First-principles data

[SevenNet-0 (machine-learned potential)] BrHN2Sr4 in No. 166, O-for-N substitution, 1 in every 8 substituted: substitution energy = -4.09 eV